alpha-Ga2O3 (R-3c), Er on Ga's site
functional: hybrid DFT (HSE06)
remark: a further charge may be stable
only stable charge state: 0.00 e

[WOCl(OH)3(H2O)]- in aqueous media, distorted octahedral, doublet
functional: B3LYP-D4/C-PCM with no outer waters
highest harmonic frequency: 3834 cm-1

free-standing single layer of 1T-HfSe2 with one adsorbed palladium atom
functional: rev-vdW-DF2
remark: not checked against measurements
binding energy of the free neutral atom to the sheet (positive if bound): 3.36 eV

Si-I, substitutional tin dopant paired with the fluorine interstitial, net spin 0 μB at charge +1 and 1 μB at charge 0, in a metastable form at charge +1
functional: DFT (r2SCAN)
remark: it has rearranged away from the named sites; one charge is never the lowest (negative U); the pair isn't bound at some charges; from an extrapolated curve; such barriers missed their lab check, and real ones can be far lower
classical electron-capture energy barrier from the crossing of the configuration-coordinate curves, initial charge +1: 0.01 eV
Marcus activation energy for electron capture by the defect in charge state +1: 0.00 eV
Marcus activation energy for hole capture by the defect in charge state 0: 1.57 eV

Ru(CH2CHCHCH2)(CO)3* → Ru(CH2CHCHCH)(CO)3* + H* on Ru(0001) already carrying 7.5 × 10¹⁴ CO/cm², 1.59 nm² cell
functional: r2SCAN+rVV10//rev-vdW-DF2
remark: the same calculation in rev-vdW-DF2 missed its lab check on clean surfaces' barriers
forward activation barrier from the adsorbed reactant: 0.91 eV
TS energy vs. gas-phase reactant: -2.82 eV

clean (110)-oriented AlSb surface, reaction PH2C(CH3)3(g) → PHC(CH3)3* + H* (dissociative adsorption; PHC(CH3)3 goes to the Al atom and H to the Sb atom) at two bonded surface atoms (bare Al and bare Sb), 1.61 nm² cell
functional: ωB97M-V//r2SCAN+rVV10
remark: r2SCAN+rVV10 missed its lab check on barriers
barrier height referenced to the adsorbed state: 1.80 eV
ΔETS with reactants at infinite separation as reference: 0.42 eV
activation energy of the reverse reaction: 0.88 eV

bare W(110) surface, Zr atom (bonded to 3 N, H and 2 C, and to W of the surface) of intact adsorbed ZrCp(NMe2)3, coverage 0.88 per nm²
functional: RPBE ΔSCF on r2SCAN+rVV10 geometries
remark: not checked against measurements; partly dissociated, with a bond stretched by over 18%; less sure for a transition metal in a compound
core-level Zr 3d5/2 binding-energy shift (relative to Zr bonded to 3 N and 5 C in gaseous ZrCp(NMe2)3, after adding the adsorbate-free surface's work function): -0.65 eV

TiSi2 (Cmcm), platinum diffusion via vacancies, on Ti's site, paired with a vacancy of Ti, axes a < c < b
functional: PBEsol on r2SCAN geometries
remark: not checked against measurements
solute–vacancy binding enthalpy at 0 K (positive when the pair is bound): 0.37 eV

a single Mo adatom on monolayer WS2, unreacted with the surface
functional: rev-vdW-DF2
remark: the same calculation in r2SCAN+rVV10 missed its lab check
binding energy relative to the free atom (positive = bound): 1.22 eV

wurtzite AlN (P63mc), titanium on the aluminum site, charge -1, spin 1, about C3v symmetry, nucleus: Ti with 4 N at 2.07 to 2.22 Å, part of the defect and with the most spin
functional: r2SCAN on HSE06 geometries
remark: transition-metal guests' couplings missed their lab check; much of the isotropic part may be the PAW potential's error; the orbital term is left out, and may be large; in a test radical the isotropic part was over 25% off the all-electron value
⁴⁷Ti Fermi contact term a_iso: 15.2 MHz

rutile SnO2 (P42/mnm), Ag on Sn's site, net spin 2 μB at charge -1 and 1 μB at charge -2
functional: HISS
remark: such values missed their lab check
emission bandwidth at 0 K for hole capture by a center of charge -2: 0.53 eV

TiO2 (anatase, (101) surface, no adsorbates), ordered monolayer of the thiol C6H5F9S (R-SH → RS* + H*, R = 1H,1H,2H,2H-perfluorohexyl, H* on a surface anion), 2.07 molecules per nm², 2 per cell
functional: BEEF-vdW on rev-vdW-DF2 geometries
remark: this kind of calculation missed its lab check; such changes were mostly too negative; protons moved, so the layer isn't quite the equation's product
coating-induced vacuum level shift without band bending: -0.72 eV

initially bare monoclinic HfO2(-111), after adding 10.7 HF per nm², one impact of a neutral 25 eV Ar atom, incident along the normal, aimed at a point 0.1 Å from the highest Hf atom, on a line that passes 1.08 Å from F 1.5 Å above the top and 1.79 Å from F 0.9 Å above the top, slab at 0 K, depths below the host's highest atom, negative above it
functional: r2SCAN molecular dynamics
remark: the total energy wasn't well conserved; one trajectory, not a mean
slab KE at t = 1.2 fs: 0.00 eV
slab KE at t = 7.1 fs: 0.00 eV
slab KE at t = 13 fs: 0.04 eV
slab KE at t = 19.1 fs: 1.38 eV
slab KE at t = 27.3 fs: 8.77 eV
slab KE at t = 34.1 fs: 11.39 eV

zinc blende CdTe (F-43m), fluorine on the tellurium site, charge +1, C2v symmetry, local vibrational mode: the highest of 2, an asymmetric Cd-F-Cd stretch
functional: DFT (r2SCAN)
harmonic vibrational wavenumber: 338 cm-1
harmonic mode frequency ω (64-site supercell, Brillouin zone sampled at one point): 339 cm-1

O-substituted TiN(100) (2.8 O per nm² on N sites), initially bare, recoil ejection of TiO from the surface, kick along the outward normal to the group TiO as a whole with ligands that it shared with its neighbours, which has 3 Ti-N, 1 Ti-O and 4 O-Ti bonds to the surface and whose Ti lies 0.22 Å below the highest atom, 0.71 nm² cell at 0 K, one trajectory after a recoil of 11.07 eV
functional: r2SCAN molecular dynamics
maximum pull-back force F_max(TiO): 4.59 eV/Å
TiO rise at max. force: 1.39 angstrom
polar ejection angle θ of TiO at the moment of escape: 14 °
lateral kinetic energy of TiO as it clears the surface: 0.06 eV
rovibrational kinetic energy of TiO as it clears the surface: 0.36 eV
substrate kinetic energy as TiO escapes from the surface: 0.68 eV

Ir(EtCp)(cod) adsorbed on Ir(211) precovered with 7.7 NH per nm², 1.82 nm² cell, cod: 1,5-cyclooctadiene
functional: RPBE//rev-vdW-DF2
remark: the same calculation in rev-vdW-DF2 missed its lab check on clean surfaces; an adsorbed state may be short-lived
adsorption energy (negative values indicate binding): 0.58 eV